{"formula": "Sr₃Ti₂Nb₄O₁₁ (strontium titanium niobium oxide)", "sg": "#123", "xc": "r2SCAN meta-GGA", "theoretical band gap [eV]": 0.00}
{"formula": "cadmium orthoarsenate", "sg": "#166", "xc": "r2SCAN meta-GGA", "shear modulus [GPa]": 39, "Young's modulus [GPa]": 105}